r2SCAN predicts that Pd3CuGa4 (space group R3) (remark: metallic, and in good metals electrons carry most of the heat) has a bulk over shear modulus of 2.51, a longitudinal sound speed of 4.78 km/s, a transverse sound speed of 2.44 km/s, a mean sound speed of 2.73 km/s, a Debye temperature of 334 K and a minimum lattice thermal conductivity of 0.90 W/(m K). r2SCAN gives Sc8Zr (space group Fmm2) (remark: metallic, and in good metals electrons carry most of the heat) a bulk over shear modulus of 2.06, a longitudinal sound speed of 5.35 km/s, a transverse sound speed of 2.91 km/s, a mean sound speed of 3.24 km/s, a Debye temperature of 331 K and a minimum lattice thermal conductivity of 0.73 W/(m K). r2SCAN+U gives Cu2FeAsO6 (space group P1, No. 1) a bulk over shear modulus of 2.69, a longitudinal sound speed of 6.72 km/s, a transverse sound speed of 3.35 km/s, a mean sound speed of 3.76 km/s, a Debye temperature of 522 K and a minimum lattice thermal conductivity of 1.6 W/(m K). r2SCAN gives PdRhIrS4 (space group Imma) (remark: metallic, and in good metals electrons carry most of the heat) a bulk over shear modulus of 5.94, a longitudinal sound speed of 4.68 km/s, a transverse sound speed of 1.73 km/s, a mean sound speed of 1.97 km/s, a Debye temperature of 226 K and a minimum lattice thermal conductivity of 0.67 W/(m K). r2SCAN predicts that FePd (space group Pmma, No. 51) (remark: metallic, and in good metals electrons carry most of the heat) has a bulk over shear modulus of 3.41, a longitudinal sound speed of 4.96 km/s, a transverse sound speed of 2.28 km/s, a mean sound speed of 2.57 km/s, a Debye temperature of 319 K and a minimum lattice thermal conductivity of 0.92 W/(m K). r2SCAN predicts that Ni5InAl4 (space group P4/mmm, No. 123) (remark: metallic, and in good metals electrons carry most of the heat) has a bulk over shear modulus of 2.33, a longitudinal sound speed of 6.15 km/s, a transverse sound speed of 3.21 km/s, a mean sound speed of 3.59 km/s, a Debye temperature of 462 K and a minimum lattice thermal conductivity of 1.3 W/(m K). r2SCAN predicts that SrPdAuAs2 (space group P4/nmm, No. 129) (remark: metallic, and in good metals electrons carry most of the heat) has a bulk over shear modulus of 3.36, a longitudinal sound speed of 3.81 km/s, a transverse sound speed of 1.76 km/s, a mean sound speed of 1.98 km/s, a Debye temperature of 214 K and a minimum lattice thermal conductivity of 0.54 W/(m K). r2SCAN gives monoclinic CuF2 (space group P21/c, No. 14) a bulk over shear modulus of 2.75, a longitudinal sound speed of 5.05 km/s, a transverse sound speed of 2.50 km/s, a mean sound speed of 2.80 km/s, a Debye temperature of 370 K and a minimum lattice thermal conductivity of 1.1 W/(m K). r2SCAN gives NaMgCoH6 (space group F-43m, No. 216) a bulk over shear modulus of 1.44, a longitudinal sound speed of 6.50 km/s, a transverse sound speed of 3.90 km/s, a mean sound speed of 4.32 km/s, a Debye temperature of 647 K and a minimum lattice thermal conductivity of 2.0 W/(m K). r2SCAN gives Y8CP3S3 (space group R-3m) (remark: metallic, and in good metals electrons carry most of the heat) a bulk over shear modulus of 1.47, a longitudinal sound speed of 6.11 km/s, a transverse sound speed of 3.65 km/s, a mean sound speed of 4.04 km/s, a Debye temperature of 424 K and a minimum lattice thermal conductivity of 0.93 W/(m K). r2SCAN predicts that CuMnFeTe4 (space group P4122) (remark: metallic, and in good metals electrons carry most of the heat) has a bulk over shear modulus of 3.01, a longitudinal sound speed of 3.53 km/s, a transverse sound speed of 1.69 km/s, a mean sound speed of 1.90 km/s, a Debye temperature of 194 K and a minimum lattice thermal conductivity of 0.45 W/(m K). r2SCAN+U gives Li3MnO4 (space group Pmn21) a bulk over shear modulus of 2.01, a longitudinal sound speed of 6.46 km/s, a transverse sound speed of 3.54 km/s, a mean sound speed of 3.94 km/s, a Debye temperature of 539 K and a minimum lattice thermal conductivity of 1.6 W/(m K). r2SCAN gives ScAu2Ga (space group P63/mmc) (remark: metallic, and in good metals electrons carry most of the heat) a bulk over shear modulus of 2.70, a longitudinal sound speed of 4.02 km/s, a transverse sound speed of 2.00 km/s, a mean sound speed of 2.24 km/s, a Debye temperature of 253 K and a minimum lattice thermal conductivity of 0.64 W/(m K). r2SCAN+U gives NiIrO4 (space group P2/c, No. 13) a bulk over shear modulus of 1.88, a longitudinal sound speed of 5.87 km/s, a transverse sound speed of 3.28 km/s, a mean sound speed of 3.65 km/s, a Debye temperature of 499 K and a minimum lattice thermal conductivity of 1.5 W/(m K). r2SCAN gives ScMg2Au4Al (space group R-3m, No. 166) (remark: metallic, and in good metals electrons carry most of the heat) a bulk over shear modulus of 2.90, a longitudinal sound speed of 3.82 km/s, a transverse sound speed of 1.86 km/s, a mean sound speed of 2.09 km/s, a Debye temperature of 239 K and a minimum lattice thermal conductivity of 0.62 W/(m K). r2SCAN predicts that CuHg2InS4 (space group Pmn21, No. 31) has a bulk over shear modulus of 3.24, a longitudinal sound speed of 3.81 km/s, a transverse sound speed of 1.78 km/s, a mean sound speed of 2.01 km/s, a Debye temperature of 208 K and a minimum lattice thermal conductivity of 0.50 W/(m K). r2SCAN+rVV10 predicts that C2H4NaO6P (space group P2/c, No. 13) has a bulk over shear modulus of 1.51, a longitudinal sound speed of 4.75 km/s, a transverse sound speed of 2.81 km/s, a mean sound speed of 3.12 km/s, a Debye temperature of 430 K and a minimum lattice thermal conductivity of 1.2 W/(m K). r2SCAN gives La2CoGaC (space group P4/mmm, No. 123) (remark: metallic, and in good metals electrons carry most of the heat) a bulk over shear modulus of 1.88, a longitudinal sound speed of 4.67 km/s, a transverse sound speed of 2.60 km/s, a mean sound speed of 2.90 km/s, a Debye temperature of 311 K and a minimum lattice thermal conductivity of 0.71 W/(m K). r2SCAN predicts that Sr2Au4ZnGa3 (space group P-4m2) (remark: metallic, and in good metals electrons carry most of the heat) has a bulk over shear modulus of 3.93, a longitudinal sound speed of 3.29 km/s, a transverse sound speed of 1.43 km/s, a mean sound speed of 1.62 km/s, a Debye temperature of 174 K and a minimum lattice thermal conductivity of 0.45 W/(m K). r2SCAN predicts that La4Mg3Ni2 (space group P2/m, No. 10) (remark: metallic, and in good metals electrons carry most of the heat) has a bulk over shear modulus of 2.70, a longitudinal sound speed of 3.30 km/s, a transverse sound speed of 1.64 km/s, a mean sound speed of 1.84 km/s, a Debye temperature of 183 K and a minimum lattice thermal conductivity of 0.41 W/(m K). r2SCAN+rVV10 predicts that PbTe3 (space group P4/mmm, No. 123) (remark: metallic, and in good metals electrons carry most of the heat) has a bulk over shear modulus of 3.60, a longitudinal sound speed of 3.02 km/s, a transverse sound speed of 1.36 km/s, a mean sound speed of 1.53 km/s, a Debye temperature of 142 K and a minimum lattice thermal conductivity of 0.31 W/(m K). r2SCAN+rVV10 predicts that Sb2Te2Se (space group R3m, No. 160) has a bulk over shear modulus of 1.62, a longitudinal sound speed of 3.12 km/s, a transverse sound speed of 1.82 km/s, a mean sound speed of 2.01 km/s, a Debye temperature of 191 K and a minimum lattice thermal conductivity of 0.38 W/(m K). r2SCAN+rVV10 gives Au2SeBr3 (space group P-1) a bulk over shear modulus of 2.23, a longitudinal sound speed of 2.16 km/s, a transverse sound speed of 1.14 km/s, a mean sound speed of 1.28 km/s, a Debye temperature of 125 K and a minimum lattice thermal conductivity of 0.27 W/(m K). r2SCAN gives YCo3Sn2 (space group P6/mmm, No. 191) (remark: metallic, and in good metals electrons carry most of the heat) a bulk over shear modulus of 1.63, a longitudinal sound speed of 5.10 km/s, a transverse sound speed of 2.96 km/s, a mean sound speed of 3.29 km/s, a Debye temperature of 377 K and a minimum lattice thermal conductivity of 0.91 W/(m K). r2SCAN predicts that SrEr2S4 (space group Pnma, No. 62) has a bulk over shear modulus of 1.83, a longitudinal sound speed of 4.64 km/s, a transverse sound speed of 2.61 km/s, a mean sound speed of 2.90 km/s, a Debye temperature of 299 K and a minimum lattice thermal conductivity of 0.66 W/(m K). r2SCAN+rVV10 predicts that CaYCuTe3 (space group P21/m, No. 11) has a bulk over shear modulus of 2.22, a longitudinal sound speed of 3.50 km/s, a transverse sound speed of 1.86 km/s, a mean sound speed of 2.07 km/s, a Debye temperature of 201 K and a minimum lattice thermal conductivity of 0.42 W/(m K). r2SCAN+rVV10 gives CaSn4Te5 (space group Immm, No. 71) a bulk over shear modulus of 1.62, a longitudinal sound speed of 3.74 km/s, a transverse sound speed of 2.18 km/s, a mean sound speed of 2.41 km/s, a Debye temperature of 227 K and a minimum lattice thermal conductivity of 0.45 W/(m K). r2SCAN gives Ta2FeCoIr2Zn2 (space group P-4m2, No. 115) (remark: metallic, and in good metals electrons carry most of the heat) a bulk over shear modulus of 2.76, a longitudinal sound speed of 4.59 km/s, a transverse sound speed of 2.27 km/s, a mean sound speed of 2.55 km/s, a Debye temperature of 313 K and a minimum lattice thermal conductivity of 0.87 W/(m K). r2SCAN+rVV10 predicts that BaFeB (space group P4/nmm, No. 129) (remark: metallic, and in good metals electrons carry most of the heat) has a bulk over shear modulus of 2.12, a longitudinal sound speed of 3.47 km/s, a transverse sound speed of 1.87 km/s, a mean sound speed of 2.09 km/s, a Debye temperature of 221 K and a minimum lattice thermal conductivity of 0.51 W/(m K). r2SCAN gives Zr2TiC3 (space group P-3m1) (remark: metallic, and in good metals electrons carry most of the heat) a bulk over shear modulus of 1.38, a longitudinal sound speed of 8.75 km/s, a transverse sound speed of 5.32 km/s, a mean sound speed of 5.88 km/s, a Debye temperature of 762 K and a minimum lattice thermal conductivity of 2.0 W/(m K). r2SCAN gives Y4ScAu5 (space group P4/mmm) (remark: metallic, and in good metals electrons carry most of the heat) a bulk over shear modulus of 2.76, a longitudinal sound speed of 3.76 km/s, a transverse sound speed of 1.86 km/s, a mean sound speed of 2.09 km/s, a Debye temperature of 221 K and a minimum lattice thermal conductivity of 0.53 W/(m K). r2SCAN predicts that La2C2F (space group C2/c, No. 15) (remark: metallic, and in good metals electrons carry most of the heat) has a bulk over shear modulus of 2.17, a longitudinal sound speed of 4.15 km/s, a transverse sound speed of 2.21 km/s, a mean sound speed of 2.47 km/s, a Debye temperature of 275 K and a minimum lattice thermal conductivity of 0.66 W/(m K).